Calculated properties

At the r2SCAN+rVV10 level, NaI·H2O (Pmma, #51) shows a hole effective mass along a of 0.96 m0, an effective mass of holes in the c direction of 1.5 m0 and a hole effective mass along [010] of 8.3 m0.
At the r2SCAN+rVV10 level, CrFrP2S7 (C2, #5) shows a hole effective mass at 15° from [101] of 3.6 m0, a hole effective mass at 2° from [10−1] of 6.0 m0 and a hole effective mass along [010] of 8.3 m0.
At the r2SCAN+rVV10 level, BrLuO (P4/nmm, #129) shows a basal-plane hole effective mass of 2.4 m0 and an effective mass of holes in the c direction of 1.1 m0.
At the r²SCAN level, Ba4O12ReScW (R3m, #160) shows a basal-plane hole effective mass of 3.1 m0 and an effective mass of holes in the c direction of 19 m0.